With HSE06, we obtain for InAsS₄ in I4̄, #82 (cell parameters taken from InPS₄) a theoretical smallest direct gap of 3.398 eV. With r2SCAN, we obtain for ScIn2Al in P4/mmm (on the lattice of YIn2Al) a density of states within about 0.2 eV of the Fermi level of 0.477 states/eV per atom, a Drude plasma energy (mean over directions) of 5.968 eV, a Drude plasma energy (in the basal plane) of 6.115 eV, a Drude plasma energy (along c) of 5.662 eV, a resistivity times mean free path, ρλ (mean over directions) of 11.59 10⁻¹⁶ Ω m² and a resistivity times mean free path, ρλ (in the basal plane) of 10.93 10⁻¹⁶ Ω m². Calculations on Pt₃PdLu₄P₄ in Fmm2, #42 with PBEsol yield a longitudinal speed of sound in a polycrystal of 4.145 km/s, a transverse speed of sound in a polycrystal of 2.020 km/s and an elastic Debye temperature of 259.3 K. With HSE12s, we obtain for Pb3MoO6 in R-3 a lowest optical phonon at the zone centre (negative if imaginary) of -105.8 cm⁻¹. With PBEsol, we obtain for Pb₆S₅Se in C2/m, #12 a formation energy of -0.56 eV per atom. Calculations on Mo₂VNb in Fm3̄m, #225 with LDA yield a density of states within about 0.2 eV of the Fermi level of 0.651 states/eV per atom, a mean Fermi velocity of 7.022 10⁵ m/s, a shear modulus (Hill average) of 86.65 GPa, a Young's modulus (Hill average) of 232.6 GPa, an elastic constant C11 of 419.2 GPa and an elastic constant C12 of 158.1 GPa. Calculations on TaSbO₅ in P4/n, #85 with r2SCAN (remark: without LO-TO splitting) yield a highest zone-center phonon frequency of 913 cm⁻¹. With PBEsol, we obtain for Mg₄PbTeS₂Se₂ in Cm, #8 a bulk modulus of 55 GPa. Calculations on Al2Ge in P63/mmc with r2SCAN+D3(BJ) (remark: without LO-TO splitting) yield a highest zone-center phonon frequency of 421 cm⁻¹. Calculations on Ni₂ScGe₂ in I4/mmm, #139 (cell parameters taken from ScNi₂Si₂) with PBEsol yield a mean distance to the nearest neighbour of 2.383 Å and a mean distance from the Ge site to its 5 nearest neighbours of 2.262 Å. Calculations on VCrPt4 in Pmmm (+3% uniaxial strain along [010]) with r2SCAN (remark: doubtful) yield a longest distance from Pt to its first shell of neighbours of 2.799 Å and a mean transverse strain of -1.087 %. With r2SCAN, we obtain for RuMnSrP₂ in I4̄m2, #119 (remark: not the ground state; doubtful: it relaxed to a cell whose proportions differ from the given one's by over 8%) a bulk modulus of 85 GPa.